Computed values

1. cubic RbI (110)/TiO$_{2}$ (110) (P4$_{2}$/mnm), coincidence cell 2: r2SCAN+rVV10 work of separation 0.379 J/m², shortest distance across 2.73 Å, interface dipole -1.06 eV
2. cubic LuNiSb (100)/cubic Ge (100): r2SCAN+rVV10 work of separation 1.79 J/m², shortest distance across 2.24 Å, interface dipole -0.672 eV
3. rhombohedral RbLuS$_{2}$ (10-11)/enargite Cu$_{3}$AsS$_{4}$ (110): r2SCAN+rVV10 work of separation 0.539 J/m², shortest distance across 2.24 Å, interface dipole -1.53 eV
4. Pm-3m TbHg(110) on R-3m Sr3P2O8(01-12), fit 2: r2SCAN+rVV10 (remark: this method failed a lab check: work of separation) work of separation 1.62 J/m²
5. monoclinic ZrO$_{2}$ (11-1)/monoclinic TaON (11-1): r2SCAN+rVV10 work of separation 2.83 J/m², shortest distance across 2.01 Å, interface dipole -0.439 eV
6. half-Heusler LiZnN (110)/cubic HfO$_{2}$ (110): r2SCAN+rVV10 work of separation 3.01 J/m², shortest distance across 1.84 Å, interface dipole 0.00137 eV
7. hexagonal LiPd (10-11)/fcc Cu (111), coincidence cell 2: r2SCAN+rVV10 work of separation 2.54 J/m², shortest distance across 2.31 Å, contact potential -1.24 eV
8. tetragonal AgInSe$_{2}$ (110)/cubic Cs$_{2}$SnCl$_{6}$ (110): r2SCAN+rVV10 work of separation 0.134 J/m², shortest distance across 2.76 Å, interface dipole 0.648 eV
9. orthorhombic CsCuO (010)/hexagonal MoSe$_{2}$ (0001), coincidence cell 2: r2SCAN+rVV10 work of separation 0.296 J/m², shortest distance across 3.77 Å, interface dipole -2.34 eV
10. Fm-3m ScSe(100) on Pa-3 SrN2O6(100): r2SCAN+rVV10 (remark: this method failed a lab check: work of separation) work of separation 1.36 J/m²
11. cubic CsF (100)/half-Heusler TmNiSb (110): r2SCAN+rVV10 work of separation 0.896 J/m², shortest distance across 2.13 Å, interface dipole -3.31 eV
12. hexagonal YGa$_{2}$ (10-11)/hexagonal Cd (0001): r2SCAN+rVV10 work of separation 1.31 J/m², shortest distance across 2.67 Å, contact potential 0.300 eV